Calculated properties

According to SOGGA, Ba2MnZnO2SeS in P3m1 (on the lattice of Sr2MnZnO2SeS) has a calculated bandgap of 0.39 eV.
According to PBEsol, silver zinc telluride (AgZnTe$_{2}$) in Amm2, no. 38 has a calculated bandgap of 0.00 eV.
According to r2SCAN, InGa2Al3As6 in P3m1 has a calculated bandgap of 0.98 eV.
According to PBEsol, strontium lanthanum manganese oxide (Sr$_{2}$LaMn$_{2}$O$_{7}$) in I4mm, no. 107 (no spin) has a calculated bandgap of 0.00 eV.